The Si_Be defect in beryllium oxide (P42/mnm, No. 136) (site fraction 1/16) was studied in SOGGA11, where its threshold energy for strong absorption (10 per micrometer) equals 3.583 eV, its power reflection coefficient at 589 nm equals 8.950 %, its 589 nm refractive index equals 1.854, its extinction coefficient at 589 nm equals 0.000, its 193 nm refractive index equals 1.921 and its extinction coefficient at 193 nm equals 0.061.

CdAl4Sb2As2Se (Pm, No. 6) was studied in TM, where its threshold energy for strong absorption (10 per micrometer) equals 2.417 eV, its power reflection coefficient at 589 nm equals 33.93 %, its 589 nm refractive index equals 3.778, its extinction coefficient at 589 nm equals 0.210, its 193 nm refractive index equals 1.084 and its extinction coefficient at 193 nm equals 2.349.

Within MN15-L, Sb4SiSe2S6 (R3m, No. 160) is found to have a threshold energy for strong absorption (10 per micrometer) of 2.082 eV, a power reflection coefficient at 589 nm of 33.72 %, a 589 nm refractive index of 3.701, an extinction coefficient at 589 nm of 0.486, a 193 nm refractive index of 1.578 and an extinction coefficient at 193 nm of 2.086.

platinum disulfide (P63mc, No. 186) was studied in HSE06+D3(BJ), where its threshold energy for strong absorption (10 per micrometer) equals 2.239 eV, its power reflection coefficient at 589 nm equals 40.60 %, its 589 nm refractive index equals 4.493, its extinction coefficient at 589 nm equals 0.292, its 193 nm refractive index equals 2.083 and its extinction coefficient at 193 nm equals 0.831.

Within MVS, indium tantalate (I41md, No. 109) is found to have a threshold energy for strong absorption (10 per micrometer) of 4.829 eV, a power reflection coefficient at 589 nm of 13.24 %, a 589 nm refractive index of 2.144, an extinction coefficient at 589 nm of 0.000, a 193 nm refractive index of 2.072 and an extinction coefficient at 193 nm of 1.438.

Within r2SCAN meta-GGA, HfSn2GeO8 (Immm, No. 71) is found to have a threshold energy for strong absorption (10 per micrometer) of 4.633 eV, a power reflection coefficient at 589 nm of 12.12 %, a 589 nm refractive index of 2.068, an extinction coefficient at 589 nm of 0.000, a 193 nm refractive index of 2.417 and an extinction coefficient at 193 nm of 0.463.

ThTlAuS3 (Cmcm) was studied in DFT (PBEsol), where its threshold energy for strong absorption (10 per micrometer) equals 2.264 eV, its power reflection coefficient at 589 nm equals 34.87 %, its 589 nm refractive index equals 3.873, its extinction coefficient at 589 nm equals 0.199, its 193 nm refractive index equals 1.995 and its extinction coefficient at 193 nm equals 1.801.

Hg2Mg2BeSe3Te2 (Cm, No. 8) was studied in r2SCAN meta-GGA, where its threshold energy for strong absorption (10 per micrometer) equals 2.324 eV, its power reflection coefficient at 589 nm equals 26.03 %, its 589 nm refractive index equals 3.033, its extinction coefficient at 589 nm equals 0.372, its 193 nm refractive index equals 2.120 and its extinction coefficient at 193 nm equals 1.959.

Sn4Hg2S3Te3 (Pm, No. 6) was studied in HSE06 hybrid DFT, where its threshold energy for strong absorption (10 per micrometer) equals 1.587 eV, its power reflection coefficient at 589 nm equals 47.86 %, its 589 nm refractive index equals 4.456, its extinction coefficient at 589 nm equals 2.103, its 193 nm refractive index equals 1.321 and its extinction coefficient at 193 nm equals 1.792.

Within DFT (PBEsol), InGaO3 (P61, No. 169) is found to have a threshold energy for strong absorption (10 per micrometer) of 3.177 eV, a power reflection coefficient at 589 nm of 12.53 %, a 589 nm refractive index of 2.095, an extinction coefficient at 589 nm of 0.015, a 193 nm refractive index of 1.827 and an extinction coefficient at 193 nm of 0.539.

Ca2AgAu3Si2S8 (P2, No. 3) was studied in r2SCAN0, where its threshold energy for strong absorption (10 per micrometer) equals 4.233 eV, its power reflection coefficient at 589 nm equals 16.35 %, its 589 nm refractive index equals 2.358, its extinction coefficient at 589 nm equals 0.000, its 193 nm refractive index equals 2.648 and its extinction coefficient at 193 nm equals 1.647.

Within WC, MgAs2P2 (P21/c, No. 14) is found to have a threshold energy for strong absorption (10 per micrometer) of 1.694 eV, a power reflection coefficient at 589 nm of 38.84 %, a 589 nm refractive index of 4.132, an extinction coefficient at 589 nm of 0.828, a 193 nm refractive index of 1.464 and an extinction coefficient at 193 nm of 2.646.

LiAlSnSe4 (Imma) was studied in HSE06 hybrid DFT, where its threshold energy for strong absorption (10 per micrometer) equals 3.103 eV, its power reflection coefficient at 589 nm equals 23.56 %, its 589 nm refractive index equals 2.860, its extinction coefficient at 589 nm equals 0.259, its 193 nm refractive index equals 2.418 and its extinction coefficient at 193 nm equals 2.386.

Within SCAN, silver gallium sulfide (I4/mcm, No. 140) is found to have a threshold energy for strong absorption (10 per micrometer) of 2.781 eV, a power reflection coefficient at 589 nm of 24.31 %, a 193 nm refractive index of 2.229 and an extinction coefficient at 193 nm of 1.759. Experiment gives AgGaS2 (chalcopyrite, I-42d) a refractive index of 2.32.

Ti2Pt2AlSb (I-42d) was studied in DFT (PBEsol), where its threshold energy for strong absorption (10 per micrometer) equals 1.411 eV, its power reflection coefficient at 589 nm equals 57.64 %, its 589 nm refractive index equals 4.513, its extinction coefficient at 589 nm equals 3.496, its 193 nm refractive index equals 1.623 and its extinction coefficient at 193 nm equals 2.292.

Within DFT (PBEsol), Ru2OsP12 (P1, No. 1) is found to have a threshold energy for strong absorption (10 per micrometer) of 1.791 eV, a power reflection coefficient at 589 nm of 46.37 %, a 589 nm refractive index of 5.072, an extinction coefficient at 589 nm of 0.980, a 193 nm refractive index of 1.910 and an extinction coefficient at 193 nm of 3.111.